DFT results

At the DFT-LDA level, Y2O3 (yttria) (P6/mmm) shows a calculated largest eigenvalue gap in the neighborhood of the Fermi level of 1.522 eV and a calculated E_LUMO − E_HOMO of 1.522 eV. When Y2O3 (Ia-3) is measured, the band gap is 5.6 eV (approximate).

At the GGA-PBEsol level, a (110) film of MgO (about 7 Å thick) shows a lattice parameter along the a axis of 2.977 angstrom, a cell length b of 4.210 angstrom, an average nearest-neighbor distance ⟨dNN⟩ of 2.041 angstrom and a geometric thickness (center to center of the outermost atoms) of 5.888 angstrom.

According to GGA-PBE, the (110) face of Al2Pd3 (I4/mmm) (film 6.5 angstroms in thickness) has a surface formation energy of 1.29 J/m².

At the DFT-LDA level, ordered In0.5Ga0.5Se (P-3m1) (remark: doubtful: the gap is so narrow that the bands may be inverted) shows a harmonic mean of the directional hole effective masses of 0.077 mₑ.